Formula	Symmetry	Case	Theory	Remark	Result
the reaction RhCp(CO)2* + O* → RhCp(CO)* + CO2* on Rh(100)	-	-	harmonic transition-state theory on rev-vdW-DF2	this method missed its lab check on barriers; a ligand is bound by another atom than usual; an adsorbate's ring lies on the surface, and has nearly left its metal; only an estimate, as no saddle converged	log10 of the reverse reaction rate per site in s⁻¹ at unit coverages and 300 °C 5.7
initially bare Nb(110), after adsorbing 13.0 O per nm²	-	removal of one surface atom as Nb(g), 0.92 nm² cell	rev-vdW-DF2//r²SCAN+rVV10	not checked against measurements; an upper bound	ΔE_rem (minimum over sites found, any ligands supplied by the surface) 7.32 eV
amorphous mixed oxide of indium, gallium and zinc in the atomic proportions 10:1:1	-	nearest metal to an H on metal at an O vacancy holding one H (charge +1)	LAK ΔSCF on r²SCAN geometries	not checked against measurements; a learned potential made the glass; without the cell's charged background, about 0.2 eV higher per unit of positive charge	ΔEB(In 3d) relative to the In average in the defect-free film (mean of 15 sites where the atom is In) 0.35 eV; lowest In 3d binding energy shift among 15 In sites with respect to the In average in the defect-free film 0.10 eV; Eb(In 3d, highest of 15 In sites) − Eb(In 3d, defect-free film mean) 0.66 eV; relative In 3d binding energy (In mean in the defect-free film set to zero), mean across the 10 sites with 4 O + 1 H coordination 0.30 eV
α-quartz SiO2(0001) with 9.7 F per nm²	-	etch step (*O)2SiF2 + HF(g) + H2O(g) → (*O)SiF3 + *OH + H2O(g) (HF breaking the Si-O back bond, with H2O as the proton's relay), 1.44 nm² cell	HSE06-D3(BJ)//r²SCAN+rVV10 with a ωB97M-V cluster correction	r2SCAN+rVV10 missed its lab check on barriers; a barrierless path may exist; a better way to the gas may need less; a state may be no true minimum; the saddle may be that of another motion	effective activation energy Ea,eff (largest rise from any state to any subsequent state, desorption included) 0.88 eV
the aqueous cleavage of the Si-N bond of Si(OH)3-NHSi(OH)3 (a cluster model of silicon nitride) by H2F3⁻	-	3 further explicit waters, etchant at 1 mol/L, associative path	B3LYP-D4/C-PCM	this method missed its lab check; ωB97M-V's Si-N barriers are far below those from measured etch rates	ΔG(lower → upper point) at T = 25 °C using the barrier-determining pair from ωB97M-V 40.1 kJ/mol
SiMe2(NMe2)2 adsorbed on bare β-Si3N4(0001)	-	coverage 0.67 per nm², intact	r²SCAN+rVV10	the surface is metastable, as it has a lower form; at best metastable, as a reacted form is lower in r2SCAN+rVV10	closest bonding distance of adsorbate Si to surface N 2.16 Å; closest bonding distance of adsorbate N to surface Si 1.88 Å; largest change in Si-N bond length on adsorption 0.224 Å; largest change in C-N bond length on adsorption 0.058 Å; largest change in Si-C bond length on adsorption 0.022 Å
wurtzite AlN	-	Ga atom occupying an Al lattice site complexed with a H interstitial defect (Ga_Al–Hᵢ), charge 0, spin 1/2, about Cs symmetry, nucleus: N with 3 Al at 1.88 to 1.92 Å, 1 Ga at 1.95 Å and 1 H at 2.12 Å, 2.12 Å from the atom with the most spin, mean of 2 alike	DD-PBE0 on HSE06 geometries	this charge is never the stable one	isotropic hyperfine parameter A_iso of ¹⁴N 11.5 MHz; nitrogen-14 anisotropic hyperfine parameter (A∥ − a)/2 3.43 MHz; ¹⁴N nuclear quadrupole coupling constant 0.92 MHz; integrated spin magnetization in the atom's Voronoi volume 0.060 electrons
TiC	Fm-3m	Ir migration by the vacancy mechanism, on Ti's site, paired with a vacancy of Ti	PBEsol on r²SCAN geometries	the same calculation in r2SCAN missed its lab check	extrinsic diffusion activation energy (fixed vacancy concentration) 6.23 eV
bare buckled-dimer Si(100), p(2×2) cell, following iodine adsorption to 3.4 × 10¹⁴ cm⁻²	-	removal of one surface atom as SiI2(g), 1.18 nm² cell	rev-vdW-DF2//r²SCAN+rVV10	not checked against measurements; an upper bound	ΔE_rem (minimum over sites found, any ligands supplied by the surface) 5.08 eV
luzonite Ga3AlAs4	P-43m	Sr on Al's site, an ordered alloy	r²SCAN with HSE06 band edges	a lower state may be missing; this method missed its lab check	E(0/-) - E_VBM 0.48 eV; E_CBM - E(0/-) 1.19 eV
reconstructed F-terminated amorphous Al₂O₃	-	one impact of a neutral 5 eV H atom, incident along the normal, aimed at a point 0.1 Å from the highest Al atom, on a line that passes 0.84 Å from F 1.3 Å above the top and 0.10 Å from Al at the top, slab at 0 K	r²SCAN molecular dynamics	one trajectory, not a mean; a learned potential made the glass	maximum depth d_max of H below the topmost host atom (negative above it) -1.15 Å; shortest distance reached between the projectile and any aluminum atom 1.32 Å; shortest distance reached between the projectile and any fluorine atom 1.03 Å; shortest distance reached between the projectile and any oxygen atom 1.68 Å; peak recoil kinetic energy of any single Al atom in the slab 0.14 eV; peak recoil kinetic energy of any single O atom in the slab 0.10 eV
baddeleyite-type HfO₂	-	Sr atom occupying a Hf lattice site complexed with an O vacancy defect (Sr_Hf–Vac_O), charge -1, spin 1/2, on the O site with 3 Hf at a mean 2.08 Å, about C1 symmetry, nucleus: O with 3 Hf at 2.06 to 2.13 Å, 2.13 Å from the atom with the most spin	r²SCAN on HSE06 geometries	in a test radical the isotropic part was over 25% off the all-electron value	¹⁷O hyperfine coupling (Axx + Ayy + Azz)/3 -10.6 MHz; ¹⁷O dipolar hyperfine coupling T (A∥ = a_iso + 2T) -2.70 MHz